Pt1 Sr1 Zn1 (space group No. 62) | HSE03+SOC | calculated energy band gap: 0.00 eV
Ba2 Se4 Ti1 (space group No. 139), (100)-oriented surface, film thickness 9.8 Å | DFT (PBEsol) | CBM depth below vacuum: 4.08 eV